## a-InZnO (In:Zn = 5:1), O atom (bonded to 4 In at 2.12 to 2.24 Å), sample 5, generated by quenching, no defect introduced
LAK on r²SCAN geometries results
remark: such values missed their lab check; a learned potential made the glass
NQCC C_Q for ¹⁷O: 2.35 MHz

## an N dangling bond (backed by two Si and one Ga) near the interface of Si3N4 on the polar faces of Al0.25Ga0.75N, 1.4 Å into the amorphous Si3N4 from interface 1, the metal face, (0001), of Al0.25Ga0.75N against Si3N4, total charge 0, reaction: N-H → bare N + H on a nearby anion
hybrid DFT (HSE06) results
remark: one path at one site in one model; a route with other bond changes is lower; not checked against measurements
forward barrier height: 1.33 eV
activation energy of the reverse reaction: 0.35 eV

## gas-phase oxidative addition CuCp + CH3OH → CuH(CH3O)Cp
PW6B95-D3(BJ)//ωB97X-D3(BJ) results
remark: the same calculation in ωB97M-V missed its lab check on transition metals' reaction enthalpies; a species has a lower, rearranged form
ΔH_rxn at 298 K: 69.9 kJ/mol

## WS₂ multilayer of 6 layers in the AbA BcB CaC BcB AbA BcB stacking order, atomic planes listed from the bottom, A/B/C for anions and a/b/c for cations
r²SCAN+rVV10 results
remark: not checked against measurements
interlayer binding energy Eb per interface: 22.39 meV/Å^2

## wurtzite aluminum nitride in P6₃mc, substitutional silicon impurity at the aluminum site neighboring a substitutional boron impurity at the aluminum site, defect charge of -1
DFT (r2SCAN) results
remark: such values missed their lab check
N 1s binding energy shift relative to defect-free bulk in the initial-state approximation (single atom 3.7 Å from the defect centre): 0.18 eV
N 1s binding energy shift relative to defect-free bulk in the initial-state approximation (single atom 4.2 Å from the defect centre): -0.71 eV
N 1s binding energy shift relative to defect-free bulk in the initial-state approximation (single atom 4.7 Å from the defect centre): -0.69 eV
N 1s binding energy shift relative to defect-free bulk in the initial-state approximation (single atom 4.8 Å from the defect centre): -1.03 eV

## amorphous Ga-Zn oxide (Ga:Zn = 1:5), nearest metal to an H on metal at an O vacancy holding two H (charge 0)
r²SCAN ΔSCF results
remark: not checked against measurements; a learned potential made the glass; most sites include a lasting rearrangement of the glass
shift in Zn 2p core-electron binding energy (ΔCEBE) from the Zn average of the film without defects, maximum of 10 zinc sites: 0.68 eV
site-to-site variation (1σ) in the Zn 2p core-level shift across the 10 sites where the atom in question is Zn: 0.31 eV

## ferroelectric orthorhombic (Pca2_1) Hf₀.₅Zr₀.₅O₂(001) sandwiched between short-circuited Si-terminated CoSi₂(001) electrodes, 8 cation planes thick, ordered alloy, fluorite-type CoSi2 strained to fit the film, abrupt single-domain model, polarization counted from cubic fluorite, with 1/2 F added for each outermost cation at its top interface, polarized toward the top interface
r²SCAN+rVV10 results
remark: the same calculation in HSE06 missed its lab check; the electrode is strained by up to 5.1%
Schottky barrier for electrons ΦBn (P away from the contact): 1.54 eV
n-type SBH (polarization into the interface): 1.52 eV
p-type SBH (polarization away from the interface): 3.05 eV
Φp (P pointing toward the interface): 3.07 eV

## InAl3P4 in P-43m, Sn on Al's site, an ordered alloy
DD-RSH-CAM results
remark: this method missed its lab check on levels
ZPL energy for hole capture by the 0 charge state: 2.36 eV
reorganization energy for hole capture by the q = 0 defect: 0.21 eV
⟨ħω⟩ (h⁺ capture, initial q = 0): 38 meV
lower bound on the HR factor for hole capture at charge 0: 5.4
classical energy barrier for hole capture by multiphonon emission at charge 0: 5.65 eV
vertical emission energy for radiative hole capture by the 0 state: 2.16 eV

## CdS (cadmium sulfide) in F4̄3m, tensile axis ∥ [100], all other σij = 0
DFT (r2SCAN) results
remark: past the first instability in r2SCAN
stiffness of the softest long-wavelength acoustic mode at a tensile strain of 25%: -0.5 GPa
stiffness of the softest long-wavelength acoustic mode at a tensile strain of 27.5%: -1.0 GPa
stiffness of the softest long-wavelength acoustic mode at a tensile strain of 30%: -1.4 GPa
stiffness of the softest long-wavelength acoustic mode at a tensile strain of 45%: -15.6 GPa

## a-InGaZnO₄ containing one V_O (cooling rate = 3 K/ps), sample #2, 168 atoms
HISS + transition-state theory with r²SCAN prefactors results
remark: a learned potential made the glass; not checked against measurements; corrected for the glass's own relaxation
base-10 logarithm of the diffusivity prefactor D0 in cm²/s in the +2 charge state, 100–400 °C: 0.3

## MoO₂Cl₂ adsorbed on the clean anatase TiO₂(001) surface, undissociated, 0.78 molecules/nm²
r²SCAN+rVV10 results
remark: partly dissociated, with a bond stretched by over 18%; the real surface's reconstruction is left out; the surface is metastable, as it has a lower form; a bond of the surface opens
shortest bond from adsorbate Cl to surface Ti: 2.35 Å
shortest bond from adsorbate Mo to surface O: 1.85 Å
shortest bond from adsorbate O to surface Ti: 1.83 Å
largest Mo-Cl bond length change upon adsorption: 0.426 Å
largest Mo-O bond length change upon adsorption: 0.174 Å

## Si₀.₅Ge₀.₅(100)-2×1 with one Cl saturating the dangling bond of each dimer atom, etch step (*Si)SiCl3 → *SiCl + SiCl2(g) (SiCl2 leaving; once the site has reacted with 2 HCl), at the Si initially bonded to Cl at 2.04, 2.04 and 2.04 Å and to Si at 2.38 Å, breaking its 2.04 Å and 2.38 Å bonds, 1.22 nm² cell
transition-state theory on HSE06-D3(BJ)//r²SCAN+rVV10 with a ωB97M-V cluster correction results
remark: r2SCAN+rVV10 missed its lab check on barriers; includes the strain of a crowded layer; one random arrangement of the alloy
lg(k/s⁻¹) for surmounting the energy barrier at 25 °C: -15.7
lg(k/s⁻¹) for surmounting the energy barrier at 250 °C: -3.3
lg(k/s⁻¹) for surmounting the energy barrier at 600 °C: 3.3

## m-ZrO₂(1̄11) carrying 2.3 terminal OH/nm², 2.3 bridging OH/nm² and 2.3 H₂O/nm², reaction O-H* + Zr(NMe2)4 → O-Zr(NMe2)3* + HNMe2 (first ligand exchange), lateral cell area of 1.33 nm²
HSE06-D3(BJ)//r²SCAN+rVV10 results
remark: not checked against measurements; includes a rearrangement after desorption; other bonds change too
product desorption energy: -0.28 eV

## heavily copper-doped ZnSe (F-43m, 1.4×10²¹ dopant atoms/cm³ on 6.25% of the zinc sites), periodic dopants in charge state q = 0, undoped lattice parameters from r2SCAN, w/o SOC
DFT (r2SCAN) results
remark: not checked against measurements
energy shift upon doping of the lowest component of the split valence band maximum: -0.471 eV
spectral weight carried by the lowest component of the split valence band maximum: 20 %
doping shift ΔEv of the second-lowest-energy component of the split VB edge: 0.297 eV
Bloch spectral weight of the second level of the split VBM in order of increasing energy: 77 %

## a-Al₂O₃ on a-InGaZn₄O₇, Ga atom (bonded to 3 O at 1.88 to 2.06 Å and 1 Zn at 2.38 Å; 1.7 Å from the defect's centre; 2.2 Å into the amorphous InGaZn4O7 from the interface) at an O vacancy (charge 0; 1.0 Å into the amorphous InGaZn4O7 from the interface) in a stack
r²SCAN ΔSCF on HSE06 geometries results
remark: atoms' shifts narrowly missed their lab check; one small model of the interface; includes a wider rearrangement of the stack; atoms move off their sites
Ga 2p core-electron binding energy shift (ΔCEBE), zeroed at the interior average of the amorphous InGaZn₄O₇ film without the defect: -0.40 eV

## cubic yttrium oxide, substitutional iron impurity at the yttrium site, yttrium site having 6 oxygen neighbours, mean distance 2.28 Å, excess of spin-up over spin-down worth 4 μB at charge +1 and 5 μB at charge 0
DFT (r2SCAN) results
remark: such barriers missed their lab check, and real ones can be far lower
classical e⁻ capture barrier (CCD curve crossing, q_initial = +1): 1.15 eV